When TiW2NbSi4 [Pmm2] (+1.6% uniaxial strain along [100]) is calculated with PBE, the lattice constant a is 3.064 Å, the lattice parameter b is 7.728 Å, the cell parameter along the c axis is 5.186 Å, the mass per unit volume is 8.394 g/cc, the mean nearest-neighbour (NN) spacing is 2.580 Å and the minimum distance from Si to its nearest neighbors is 2.552 Å.

We ran PBEsol on SnSi2O6 [C2] and found that its lattice constant a is 9.201 Å, its lattice parameter b is 4.869 Å, its cell parameter along the c axis is 5.686 Å, its mass per unit volume is 3.532 g/cc, its mean nearest-neighbour (NN) spacing is 1.662 Å and its cell angle beta (conventional cell) is 90.72 °.

We ran PBEsol on LiLaSb2 [P4/nmm] (-2.25% biaxial strain in the (001) plane) and found that its lattice constant a is 4.244 Å, its cell parameter along the c axis is 11.19 Å, its mass per unit volume is 6.417 g/cc, its mean nearest-neighbour (NN) spacing is 2.945 Å, its minimum distance from La to its nearest neighbors is 3.226 Å and its longest center-to-vertex distance in the La coordination polyhedron is 3.654 Å.

We ran PBE+D3(BJ) on NbW3Se8 [Pmm2] (-1% biaxial strain in the (010) plane) and found that its lattice constant a is 3.284 Å, its lattice parameter b is 12.70 Å, its cell parameter along the c axis is 5.689 Å, its mass per unit volume is 8.929 g/cc, its mean nearest-neighbour (NN) spacing is 2.537 Å and its minimum distance from Se to its nearest neighbors is 2.528 Å.

We ran PBE on NbO2 [C2/m] (-3% uniaxial strain along [001]) and found that its lattice constant a is 13.28 Å, its lattice parameter b is 3.910 Å, its cell parameter along the c axis is 6.664 Å, its mass per unit volume is 5.092 g/cc, its mean nearest-neighbour (NN) spacing is 1.939 Å and its minimum distance from O to its nearest neighbors is 1.785 Å. Experimentally, unstrained NbO2 (I41/a) has a density of 5.9 g/cm³ (single crystal, 293 K).

When ScSb3Se3Te3 [Cm] is calculated with PBE+D3(BJ), the lattice constant a is 14.03 Å, the lattice parameter b is 3.997 Å, the cell parameter along the c axis is 10.15 Å, the mass per unit volume is 6.009 g/cc, the mean nearest-neighbour (NN) spacing is 2.763 Å and the cell angle beta (conventional cell) is 91.89 °.

When Ba2ZrTiO6 [P4mm] (+1% biaxial strain in the (001) plane) is calculated with PBE, the lattice constant a is 5.868 Å, the cell parameter along the c axis is 4.215 Å, the mass per unit volume is 5.832 g/cc, the mean nearest-neighbour (NN) spacing is 2.167 Å, the minimum distance from O to its nearest neighbors is 1.803 Å and the longest center-to-vertex distance in the O coordination polyhedron is 2.138 Å.

We ran rev-vdW-DF2 on SnPtTe4 [P2/m] and found that its lattice constant a is 5.513 Å, its lattice parameter b is 4.164 Å, its cell parameter along the c axis is 7.296 Å, its mass per unit volume is 8.171 g/cc, its mean nearest-neighbour (NN) spacing is 2.789 Å and its cell angle beta (conventional cell) is 90.70 °.